{"formula": "B6CaCrV", "sg": "Imm2", "case": "biaxially strained by +1.6% in the (001) plane", "xc": "PET-OMAD-S (machine-learned potential)", "E_strain [meV atom⁻¹]": 5.693, "mean in-plane stress σ_∥ (positive = tensile) [GPa]": 6.014}
{"formula": "W5MoN6", "sg": "P3m1", "case": "+1% biaxial strain in the (0001) plane", "xc": "MACE-MPA-0 (machine-learned potential)", "E_strain [meV atom⁻¹]": 2.523, "mean in-plane stress σ_∥ (positive = tensile) [GPa]": 3.331}
{"formula": "CdSn5Te6", "sg": "C2/m", "case": "+3% biaxial strain parallel to (001), zero out-of-plane strain", "xc": "BEEF-vdW", "E_strain [meV atom⁻¹]": 14.25, "mean in-plane stress σ_∥ (positive = tensile) [GPa]": 2.163}
{"formula": "Na2Sb2Th", "sg": "P-3m1", "case": "shear strain of +1.5% between the [1-100] and [11-20] directions", "xc": "SOGGA11", "E_strain [meV atom⁻¹]": 0.564, "shear stress [GPa]": 0.288}
{"formula": "AlMn", "sg": "Pm-3m", "case": "biaxially strained by +0.8% in the (001) plane", "xc": "r²SCAN", "remark": "doubtful", "E_strain [meV atom⁻¹]": 0.646, "mean in-plane stress σ_∥ (positive = tensile) [GPa]": 0.777}
{"formula": "Mo2W3", "sg": "Fmmm", "case": "+1.5% [001] uniaxial strain, lateral dimensions fixed", "xc": "GGA-PBEsol", "remark": "doubtful", "E_strain [meV atom⁻¹]": 5.103}
{"formula": "HfO5PbSi", "sg": "C2/c", "case": "+1.5% biaxial strain parallel to (100), zero out-of-plane strain", "xc": "MACE-MPA-0 (machine-learned potential)", "E_strain [meV atom⁻¹]": 6.198, "mean in-plane stress σ_∥ (positive = tensile) [GPa]": 4.519}
{"formula": "Fe5Si", "sg": "P-62m", "case": "+1% biaxial strain parallel to (0001), zero out-of-plane strain", "xc": "MACE-MPA-0 (machine-learned potential)", "E_strain [meV atom⁻¹]": 2.339, "mean in-plane stress σ_∥ (positive = tensile) [GPa]": 3.264}
{"formula": "In3Ga4BSb8", "sg": "P3m1", "case": "+2.4% uniaxial strain along [11-20]", "xc": "PET-MAD-S 1.6 (machine-learned potential)", "E_strain [meV atom⁻¹]": 3.406, "axial stress under uniaxial loading (tensile positive) [GPa]": 1.552}
{"formula": "MgO3Si post-perovskite", "case": "+2.4% axial strain in the [100] direction", "xc": "r²SCAN", "E_strain [meV atom⁻¹]": 8.182, "axial stress under uniaxial loading (tensile positive) [GPa]": 13.65}
{"formula": "BiNbO4", "sg": "C2/c", "case": "biaxially strained by +1.5% in the (010) plane", "xc": "GGA-PBEsol", "E_strain [meV atom⁻¹]": 4.910, "mean in-plane stress σ_∥ (positive = tensile) [GPa]": 4.118}
{"formula": "BaNb4O12Sr", "sg": "P2/m", "case": "+2.4% biaxial strain parallel to (100), zero out-of-plane strain", "xc": "GGA-PBEsol", "E_strain [meV atom⁻¹]": 13.31, "mean in-plane stress σ_∥ (positive = tensile) [GPa]": 6.472}